crystal & case & functional & remark & free-surface segregation energy, solute on the SiC fracture surface, referenced to a substitutional site in bulk molybdenum (negative if bound) [eV] \\
\hline
Ta at the Mo(110)/Si-terminated 3C-SiC(111) coincidence interface & A = 0.84 nm² per solute, coincidence lattice of 6:5 surface meshes, azimuthal rotation 19.5°, SiC strained by 2.3% and 0.2% & r2SCAN & not checked against measurements; an idealized interface, with no sites tried inside the SiC; includes a transfer of charge that parted faces wouldn't have & 1.92 \\